Computed values

Ni incorporated on the Fe sublattice (NiFe) in PtFe2Mn (#139) (site fraction 1/18) was studied in r²SCAN (remark: not the ground state), where its D(E) averaged from about 0.4 eV below to about 0.4 eV above EF equals 0.699 states/eV per atom, its spin polarisation in the vicinity of the Fermi level equals -48.93 %, its net magnetic moment of the simulation cell (spin only) equals 87.22 μB and its maximum spin magnetic moment on a single atom equals 3.748 μB.

A neutral vacant O site (VO) (site 2 of 5) in CrCa2PO7 (#8) (pure-element reservoirs, 33-atom supercell) was studied in GGA-PBEsol, where its formation energy E_f equals 4.37 eV.

Within HSE, CsRb2I3Br6 (C2/m) is found to have a mixing enthalpy with respect to R-3m CsIBr2 and R-3m RbIBr2 of 0.723 meV/atom.

ScY3Te8 (#5) was studied in LDA (remark: doubtful: it includes the strain energy of another functional's geometry), where its formation energy per atom equals -1.19 eV per atom.

A neutral vacant Si site (VSi) (site 2 of 2) in TiHfSi2O8 (#143) (pure-element reservoirs, 36-atom supercell) was studied in r²SCAN, where its formation energy E_f equals 14.37 eV.

Within HSE, the (100) surface of TaNbN2 (Imm2) (4.3 Å film) is found to have a WF of 4.93 eV.

Within PET-OMat-S (machine-learned potential), Ag incorporated on the Cu sublattice (AgCu) (6-fold site) in GaCu4P10 (#160) (site fraction 1/8) is found to have a substitutional energy of 0.12 eV.

A (010) slab of FeSb2 (#58) (9.6 Å thick) was studied in r2SCAN+rVV10, where its magnetization M equals 0.54 μ_B/atom.